Simulation summary

| Compound | Space group | System | measured | Theory | Remark | Result |
|---|---|---|---|---|---|---|
| Y2VSbO8 | I-4m2 | - | - | DFT (PBEsol) | doubtful | κ_lat ⊥ c at room temperature 3.124 W/m-K; average lattice thermal conductivity of the isotopically pure crystal at room temperature 3.313 W/m-K |
| wurtzite cadmium selenide | - | shear strain of +2.25% between the [1-100] and [0001] directions | unstrained CdSe (hexagonal, point group 6mm, P63mc): thermal conductivity = 6.2 W/(m K) (single crystal, in the basal plane, 293 K) | r2SCAN meta-GGA | doubtful | κ_lat ⊥ c at room temperature 7.299 W/m-K |